DFT results

We ran DFT-PBEsol on the point defect Sm_Ce in CeMnNi4 (F-43m, #216) (1-in-4 replacement) and found that its lattice parameter a is 6.850 Å, its avg. dopant–NN distance (16 neighbors) is 2.884 Å and its volumetric strain based on volume per atom is 0.216 %. When the point defect In_Pd (site 2 of 3) in La2Pd4Al3Si (P-4m2, #115) (1-in-16 replacement) is calculated with DFT-r2SCAN, the lattice parameter a is 4.383 Å, the lattice parameter c is 10.20 Å, the avg. dopant–NN distance (4 neighbors) is 2.700 Å and the volumetric strain based on volume per atom is 1.150 %. When the point defect Ti_Cr in Rb2NaCrCl6 (Fm-3m, #225) (1-in-4 replacement) is calculated with DFT-PBEsol, the lattice parameter a is 10.09 Å, the avg. dopant–NN distance (6 neighbors) is 2.379 Å and the volumetric strain based on volume per atom is 1.061 %. We ran DFT-r2SCAN on the point defect Mg_Zn in chalcopyrite-type ZnSiP2 (1-in-8 replacement) and found that its lattice parameter a is 5.409 Å, its lattice parameter c is 10.45 Å, its avg. dopant–NN distance (4 neighbors) is 2.464 Å and its volumetric strain based on volume per atom is 1.291 %. When the point defect Hg_Tl (site 1 of 2) in AcYTl2Se4 (P2/m, #10) (1-in-8 replacement) is calculated with DFT-r2SCAN, the lattice parameter a is 7.573 Å, the cell parameter along the b axis is 4.365 Å, the lattice parameter c is 8.061 Å, the avg. dopant–NN distance (6 neighbors) is 3.248 Å and the volumetric strain based on volume per atom is -0.814 %. When C substituting for O in MgLa2GeO6 (R-3) (16.7% C) is calculated with DFT-HSE06, the lattice parameter a is 5.618 Å, the lattice parameter c is 13.67 Å, the avg. dopant–NN distance (2 neighbors) is 2.099 Å and the volumetric strain based on volume per atom is 6.572 %. We ran DFT-r2SCAN on the point defect Na_W in NiWO4 (P2/c, #13) (1-in-4 replacement) (remark: not the ground state) and found that its lattice parameter a is 4.453 Å, its cell parameter along the b axis is 5.443 Å, its lattice parameter c is 5.104 Å, its avg. dopant–NN distance (6 neighbors) is 2.228 Å and its volumetric strain based on volume per atom is -2.871 %. We ran r2SCAN+D3(BJ) on Pt5Se8Te2 (P3m1) and found that its lattice parameter a is 3.800 Å and its lattice parameter c is 25.82 Å.